DFT results

## SiC in F-43m, in tension along [210], other stresses relaxed
r²SCAN results
dilatation at 30% applied strain in tension: 16.9 %
dilatation at 32.5% applied strain in tension: 17.6 %
dilatation at 35% applied strain in tension: 18.4 %